Ca₂H₃Cl (space group #164) | PET-OMat-S (machine-learned potential) | bulk modulus 43 GPa
Sc₃Sb₂S (space group #164), neutral vacancy on the Sb sublattice (V_Sb), 24-atom supercell, elemental reference states | AM05 (remark: doubtful: it includes the strain energy of another functional's geometry) | defect formation energy 2.95 eV
2H-niobium disulphide (space group #194), Zn-on-Nb substitution (Zn_Nb), site fraction 1/8 | HISS+SOC (remark: doubtful: the cells may differ in a second way, such as a distortion that only some of them made, so their differences needn't come from the stated change) | density of states within about 0.4 eV of the Fermi level 0.419 states/eV per atom
ordered CaRu₂BSn₀.₅Si₁.₅ (space group #107) | BEEF-vdW (remark: doubtful: it includes the strain energy of another functional's geometry) | energy of formation -0.43 eV/atom